formula  symmetry  functional  remark  result
Hf2ZnC  P63/mmc  r²SCAN  -  net moment 0.00 μB per atom
In2CuLiTe4  I-4, no. 82  r²SCAN+rVV10  -  lattice thermal conductivity along a at 300 K by the Boltzmann equation in r2SCAN 5.46 W/(m K); lattice thermal conductivity along b at 300 K by the Boltzmann equation in r2SCAN 5.46 W/(m K); lattice thermal conductivity along c at 300 K by the Boltzmann equation in r2SCAN 5.45 W/(m K); free path beyond which half of the heat is carried at 300 K by the Boltzmann equation in r2SCAN 143.6 nm; mean lattice thermal conductivity with one isotope of each element at 300 K by the Boltzmann equation in r2SCAN 5.53 W/(m K); share of the heat-carrying phonons' scattering that is by four-phonon collisions at 300 K by the Boltzmann equation in r2SCAN 21.5 %
Pd8Fe3  C2/m, no. 12  r²SCAN  -  density 10.71 g/cm³; energy above competing phases 7 meV/atom; cohesive energy 4.40 eV/atom; states at Fermi level 0.48 per eV per atom
MnRhSi  Pnma  r²SCAN, for the best-conducting or the mean polarisation  above a zero of ε1 at 0.70 eV that is too damped to count  energy of the lowest plasmon for the best-conducting or the mean polarisation 20.35 eV